PdSn (space group Pnma) by LAK -> density of states within about 0.2 eV of the Fermi level 0.223 states/eV per atom
Ta3Cr5 (space group #65) by DFT (r2SCAN) -> density of states within about 0.2 eV of the Fermi level 0.614 states/eV per atom